crystal  symmetry  system  functional  result
TaSe2  P63/mmc  sheet, 3 layers  r²SCAN  density of states N(E) averaged over approximately EF ± 0.2 eV 0.772 states/eV per atom
NbSb2  C2/m  (110) surface, 6.7 Å film  GGA-PBEsol  γ_surf 1.26 J m⁻²
β-Ga2O3  C2/m  (100) surface, 12.1 Å film  PBE+D3  ionisation energy 7.03 eV
Hf₃WAl₂C₂  P3m1  neutral W self-interstitial, simulation box of 32 atoms  GGA-PBEsol  density of states N(E) averaged over approximately EF ± 0.4 eV 0.419 states/eV per atom
Ge₂BiSbTe₅  Cm  -  GGA-PBE  unit-cell edge length a 13.84 Å; b lattice parameter 6.046 Å; c lattice constant 9.818 Å; mass per unit volume 6.183 g cm⁻³; avg. NN distance rNN 2.876 Å; avg. distance from Sb to its 6 NNs 3.104 Å
Ni₂TiO₄  Fd-3m  -  GGA-PBE  highest spin moment of any atom 1.539 μ_B
HfSTe  P3m1  -  LDA+SOC  density of states N(E) averaged over approximately EF ± 0.2 eV 0.247 states/eV per atom; average Fermi velocity 3.851 10⁵ m/s
LaPd₂Sb₂(100)  P4/nmm  7.0 Å thin film  r²SCAN  work function Φ 4.12 eV
rhombohedral Sb  R-3m  (11-20) surface, 19.5 Å film  GGA-PBEsol  avg. NN distance rNN 2.866 Å; separation of the film's two opposite outermost atomic planes 16.95 Å; minimum atomic pair distance r_min 2.814 Å
KLaAl₈(010)  C2/m  6.6 Å thin film  GGA-PBE  avg. NN distance rNN 2.814 Å; separation of the film's two opposite outermost atomic planes 5.635 Å; minimum atomic pair distance r_min 2.621 Å
ordered CuGa₀.₅In₀.₅O₂  P-3m1  neutral antisite Ga on the Cu sublattice, supercell size: 32 atoms, reference: pure elements  PET-OMat-S+D3(BJ) (machine-learned potential)  E_form -0.21 eV
Ag₂HgSiTe₄(100)  I-42m  12.6 Å thin film  r²SCAN  electron affinity (EA) 4.55 eV